Simulation summary

CsRbCa2Sb2 (space group P4mm), on the lattice of CsRbCa2Bi2 | HSE06 hybrid DFT | calculated smallest valence-to-conduction band gap at the same k-point 2.115 eV